- BiSc5Se4 (space group Immm): r²SCAN incompressibility 81 GPa